Computed values

Co3SiU2 in P6_3/mmc, No. 194 was studied in r2SCAN, where its net magnetic moment μ equals 0.00 μB per atom. BaBi2Cs in Pmmm, No. 47 was studied in r2SCAN, where its net magnetic moment μ equals 0.00 μB per atom. Within r2SCAN, YPd2In4 in P4/mmm is found to have a net magnetic moment μ of 0.00 μB per atom. Within r2SCAN, C5Hf4Ti in I4/m, No. 87 is found to have a net magnetic moment μ of 0.00 μB per atom.